First-principles data

With DD-RSH-CAM, we obtain for Ni$_{\mathrm{i}}$ in rhombohedral Bi$_{2}$Se$_{3}$ (R-3m) (remark: this charge state isn't settled) a nearest-neighbour Ni–Se distance, charge state +2 of 2.67 angstrom.
Calculations on Si on C's site next to vanadium (V, which isn't a vacancy) on Si's site in 4H-SiC (P63mc) (4H polytype, charge 0, spin 1/2, on the quasi-cubic site of C and the quasi-cubic site of Si, about C1 symmetry, nucleus: Si with 4 C at 1.86 to 1.94 Å, 2.68 Å from the atom with the most spin) with HSE (remark: the isotropic part lacks core polarization) yield an eigenvalue of A(²⁹Si) closest to zero of -23.4 MHz, a ²⁹Si principal hyperfine coupling constant (intermediate in magnitude) of -24.2 MHz and a largest-magnitude principal value of the ²⁹Si hyperfine tensor of -26.5 MHz.
Calculations on a Ti$_{\mathrm{Hf}}$-F$_{\mathrm{O}}$ pair in ferroelectric orthorhombic HfO$_{2}$ (charge +2, spin 1/2, on the O site with 3 Hf at a mean 2.10 Å, about C1 symmetry, nucleus: Ti with 6 O at 1.88 to 2.10 Å and 1 F at 2.47 Å, part of the defect, 2.1 Å from the atom with the most spin) with HSE (remark: transition-metal guests' couplings missed their lab check; much of the isotropic part may be the PAW potential's error; the electron may be partly the host's own; the orbital term is left out, and may be large) yield an isotropic HFCC of titanium-47 of 4.53 MHz.
Calculations on a C atom (in C6H18N3Ti; bonded to 3 H and N; one of 6 alike) of the adsorbed product of the step Ti(NMe2)4 → Ti(NMe2)3* + NMe2* on bare Pt(111) (coverage 0.94 per nm²) with r²SCAN ΔSCF on r²SCAN+rVV10 geometries (remark: its lab check passed, but had no case like this; the program warned about the relaxation's electronic state; the product may have lower forms) yield a BE(C 1s) relative to the Fermi edge with single-line experimental calibration of 285.24 eV.
Calculations on the reaction Ga* + 3 F* + 2 Zn(C2H5)2(g) → Ga vacancy + GaF(C2H5)2(g) + 2 ZnF(C2H5)(g) at a top Ga atom (originally bonded to 5 F) on GaF$_{3}$ in the amorphous phase (1.39 nm² cell) with HSE06-D3(BJ)//r²SCAN+rVV10 (remark: r2SCAN+rVV10 missed its lab check on which materials etch; one site of one small amorphous model) yield an overall reaction energy, normalised to the number of atoms removed of 1.90 eV.
With HSE06 on r²SCAN geometries, we obtain for an O atom (bonded to 1 In and 2 Ga at 1.83 to 2.12 Å) in amorphous In-Ga-O with In:Ga = 1:5 (defect-free, quenched sample 4) (remark: such values missed their lab check; a learned potential made the glass) an oxygen-17 quadrupolar coupling C_Q of 5.44 MHz.
With rev-vdW-DF2, we obtain for HfCp(NMe2)3 adsorbed on bare Mo(110) (coverage 0.89 per nm², intact) (remark: the same calculation in r2SCAN+rVV10 missed its lab check; partly dissociated, with a bond stretched by over 18%) an adsorbate binding energy E$_{b}$ (more negative = stronger binding) of -3.62 eV.
With HSE06-D3(BJ)//r²SCAN+rVV10 with a ωB97M-V cluster correction, we obtain for the etch step (*Ge)(*GeH)2GeF + HF(g) + H2O(g) → (*GeH)2GeF2 + *GeH + H2O(g) (HF breaking the Ge-Ge back bond, with H2O as the proton's relay) on Ge(110) with a monolayer of H (one on each outermost Ge atom) (1.36 nm² cell) (remark: not checked against measurements) a ΔE$_{ads}$ of the co-adsorbed reactant pair (negative if favorable) of -0.84 eV, a net energy change from isolated reactants to isolated products of -0.02 eV, a reaction energy ΔE$_{r}$ (free reactants to adsorbed products, desorption excluded) of -0.09 eV and a desorption energy of the gas-phase product of 0.07 eV.
Calculations on a C atom (bonded to O and Ni, and to Ni of the surface; one of 2 alike) of intact adsorbed Ni(CO)4 on bare NiSi(010), in the setting Pnma, whose b is the shortest axis (coverage 0.89 per nm²) with PBEsol ΔSCF on r²SCAN+rVV10 geometries (remark: not checked against measurements; the thin slab distorts; the surface is metastable, as it has a lower form; partly dissociated, with a bond stretched by over 18%; at best metastable, as a reacted form is lower) yield a C 1s CLS with the bare substrate's work function added, vs. gaseous Ni(CO)$_{4}$ (C site bonded to O and Ni) of -3.15 eV.
Calculations on interstitially incorporated Co in amorphous HfAl$_{2}$O$_{5}$ (charge -1, Fermi level at mid-gap, mean over cells' lowest sites) with r²SCAN+rVV10 on r²SCAN geometries (remark: not checked against measurements; a learned potential made the glass; the glass settled further in some cells) yield a formation energy in the Co-rich limit (bulk Co reference) of 3.96 eV and a solution energy referenced to the isolated Co atom of -0.93 eV.
Calculations on the gas-phase dissociation Sc(OH)(OEt)2 → Sc(OEt)2 + OH with CCSD(T)//ωB97X-D3(BJ) (remark: not checked against measurements) yield a BDE at 0 K of 5.49 eV.
Calculations on a surface Si atom (bonded to 4 Si; 2.1 Å below the adsorbate-free surface's top heavy atom; one of 2 alike) beside reacted HF (split into F (on Si) and H (on Si)) on bare Si(111), with adatoms and rest atoms (2×2) (coverage 0.65 per nm²) with r²SCAN on r²SCAN+rVV10 geometries (remark: the real surface's full reconstruction is left out; other products may be lower) yield a Bader charge on Si in the ground state of -0.09 e, an atoms-in-molecules (AIM) charge on Si with the core vacancy present and its charge counted of -1.48 e and an initial-state Si 2p3/2 CLS range over like atoms (max − min) of 0.15 eV.
With GGA-PBEsol, we obtain for the band of the Mo-O stretch of OH bonded to Mo (mixed with the bend of OH bonded to Ga; Mo-O stretch of O bonded to Ga and Mo; one mode per cell) at the reacting site after the step O-MoO2Cl* + H2O → O-MoO2(OH)* + HCl (earlier: MoO2Cl2 binds at O-H and loses Cl as HCl) on OH-terminated amorphous InGaZnO$_{4}$ (6.9 OH nm⁻²) (1.2 nm² cell) (remark: one small patch, and a learned potential made the glass; the product may have lower forms) a mean length of the bonds involved in the stretch of 1.814 angstrom.
Calculations on the reaction AlH(CH3)2* → AlH(CH3)* + CH3* on Al/Sc-terminated Al3Sc(111) precovered with 2.5 (MeCp) per nm² (2.03 nm² cell) with harmonic transition-state theory on optB88-vdW//rev-vdW-DF2 (remark: the same calculation in rev-vdW-DF2 missed its lab check on clean surfaces' barriers; the surface itself rearranges; may include a further rebuilding of the surface) yield a log10 of the reverse rate constant in s⁻¹ at 300 °C, per site at unit coverages of 6.9 and a log10 of the unblocked reaction probability per gas-surface encounter at 300 °C (no blocking by the layer) of -0.3.
With r²SCAN with HSE06 band edges, we obtain for Ru on Al's site in Ga7AlAs8 (F-43m) (an ordered alloy) (remark: spin-orbit coupling matters here, and is left out; less sure for a partly filled d or f shell) a (+1/0) thermodynamic transition level above the valence band edge of 0.73 eV, a donor ionization energy (+1/0) of 0.76 eV, an acceptor ionization energy (0/-1) of 1.30 eV and a (0/-1) thermodynamic transition level below the conduction band edge of 0.18 eV.
Calculations on a Ti$_{\mathrm{Hf}}$-Al$_{\mathrm{Si}}$ pair in hafnon (HfSiO$_{4}$) (charge 0, spin 1/2, about Cs symmetry, nucleus: Si with 4 O at 1.63 Å, 3.19 Å from the atom with the most spin) with PBEsol on HSE06 geometries yield a N↑ − N↓ in the atom's Voronoi cell of -0.002 electrons.